Calculated properties

At the r²SCAN molecular dynamics level, one impact of a neutral 14.3 eV Xe atom on adsorbate-free Pt(111) (incidence angle 45° from the surface normal, impact parameters 1.40 and 1.12 Å to two top-layer Pt atoms, slab at 0 K, depth measured from the topmost host atom, positive inward) (remark: one trajectory, not a mean) shows a distance from the projectile to the nearest atom at 89.9 fs of 2.12 Å, a distance from the projectile to the nearest atom at 93.6 fs of 2.09 Å, a distance from the projectile to the nearest atom at 130.5 fs of 2.26 Å, a distance from the projectile to the nearest atom at 171.8 fs of 3.06 Å, a distance from the projectile to the nearest atom at 232.2 fs of 4.13 Å and a distance from the projectile to the nearest atom at 272.6 fs of 4.82 Å.
According to r²SCAN molecular dynamics, one impact of a neutral 25 eV He atom on adsorbate-free W(100) (normal impact, in-plane distance from the aim point 0.70 Å for outermost-layer W and 1.57 Å for W at depth 1.5 Å, sample at 0 K, depths referenced to the topmost host atom, negative outward) (remark: one trajectory, not a mean) has a distance from the projectile to the nearest atom at 0.4 fs of 3.49 Å, a distance from the projectile to the nearest atom at 2.2 fs of 2.86 Å, a distance from the projectile to the nearest atom at 4.1 fs of 2.24 Å, a distance from the projectile to the nearest atom at 6 fs of 1.63 Å, a distance from the projectile to the nearest atom at 8.1 fs of 1.13 Å and a distance from the projectile to the nearest atom at 8.6 fs of 1.09 Å.
According to r²SCAN molecular dynamics, one impact of a neutral 15 eV Ar atom on dimerized Si(100) (2×1) with a single Br chemisorbed on every dimer atom (incident along the normal, aimed at a point 0.1 Å from the middle of the widest gap between the top atoms, on a line that passes 1.90 Å from Si 1.2 Å below the top and 0.15 Å from Si 2.5 Å below the top, slab at 0 K, depths below the host's highest atom, negative above it) (remark: one trajectory, not a mean) has a distance from the projectile to the nearest atom at 1.3 fs of 3.91 Å, a distance from the projectile to the nearest atom at 8.9 fs of 3.44 Å, a distance from the projectile to the nearest atom at 16.6 fs of 3.05 Å, a distance from the projectile to the nearest atom at 24.4 fs of 2.77 Å, a distance from the projectile to the nearest atom at 32.5 fs of 2.64 Å and a distance from the projectile to the nearest atom at 40.8 fs of 2.70 Å.
According to r²SCAN molecular dynamics, one impact of a neutral 5 eV O atom on clean (-111) surface of monoclinic HfO2 (incident along the normal, aimed at a point 0.1 Å from the highest Hf atom, on a line that passes 1.69 Å from O at the top and 0.10 Å from Hf 0.9 Å below the top, slab at 0 K, depths below the host's highest atom, negative above it) (remark: one trajectory, not a mean) has a distance from the projectile to the nearest atom at 55 fs of 1.41 Å, a distance from the projectile to the nearest atom at 66.8 fs of 1.70 Å, a distance from the projectile to the nearest atom at 80 fs of 2.37 Å and a distance from the projectile to the nearest atom at 93 fs of 3.30 Å.